## ScAl5N6 (P31m)
LDA results
CBM effective mass: 0.94 m₀

## MgHgC4N4S4 (I-4)
rVV10 results
CBM effective mass: 1.60 m₀

## PbSn2Se2Te (P3m1)
BEEF-vdW results
remark: doubtful: the gap is so narrow that the bands may be inverted
CBM effective mass: 0.13 m₀

## Hg3Al3S3I2Br (P31m)
optB88-vdW results
CBM effective mass: 0.25 m₀

## Li5AuO2Te (P4/mmm)
GGA-PBEsol results
CBM effective mass: 0.46 m₀

## ScAsS4 (P-1)
LDA results
CBM effective mass: 0.68 m₀

## AlPS4 (I-4)
WC results
CBM effective mass: 0.91 m₀

## CdMg4O5 (I-4m2)
mTASK results
CBM effective mass: 0.55 m₀

## Li2YSbTeSe3 (Pm)
rMGGAC results
CBM effective mass: 0.38 m₀

## NbGaF6 (P312)
rMS-RPBEl results
remark: doubtful
CBM effective mass: 6.52 m₀

## SrBaMgPAs (Cmc2_1)
GGA-PBEsol results
CBM effective mass: 0.45 m₀

## LiIn2AsS2 (I-4m2)
LAK results
CBM effective mass: 0.17 m₀

## Ag2HgSiS4 (I-42m)
GGA-PBEsol results
CBM effective mass: 0.13 m₀

## Cs2SrMgBr6 (Fm-3m)
AM05+U results
CBM effective mass: 0.31 m₀

## SnZrPb2O7 (C2)
r²SCAN results
CBM effective mass: 1.13 m₀

## MgHgZn3S5 (R3m)
r²SCAN results
CBM effective mass: 0.20 m₀

## Ba2AuN (R-3m)
r²SCAN results
CBM effective mass: 0.26 m₀

## ordered In0.2Ga0.8P0.8Sb0.2 (Cm)
r²SCAN results
remark: doubtful
CBM effective mass: 0.10 m₀

## BaSr2NiO4 (C2/c)
r²SCAN results
CBM effective mass: 2.34 m₀

## Ga4Al2BP7 (R3m)
GGA-PBEsol results
CBM effective mass: 0.25 m₀

## Y4SeS3Cl4 (Fmm2)
rVV10 results
CBM effective mass: 0.72 m₀

## ordered Zn0.75Cd0.25S0.25Se0.5Te0.25 (Cm)
optB88-vdW results
CBM effective mass: 0.09 m₀

## Mg3BN3 (P6_3/m)
LDA results
CBM effective mass: 0.34 m₀

## ZrPt2S5Se (Cm)
SCAN+rVV10 results
remark: doubtful
CBM effective mass: 0.70 m₀